[r2SCAN+U] LiCoFeF6 [P321]: calculated least direct gap = 2.36 eV
[DFT-HSE06] NaLaZnWO6 [C2/m, No. 12]: calculated least direct gap = 4.78 eV
[DFT-r2SCAN] Cr2TiO5 [C2/c, No. 15]: calculated least direct gap = 1.61 eV
[DFT-HSE06] PbBiTe2Br [P63mc]: calculated least direct gap = 1.71 eV